DFT results

With ωB97X-D3(BJ), we obtain for the gas-phase insertion TaH3Cp2 + GeH2 → TaH2(GeH3)Cp2 a Hirshfeld atomic charge q(Ta) in the product of 0.25 e and a Hirshfeld atomic charge q(Ge) in the product of 0.07 e.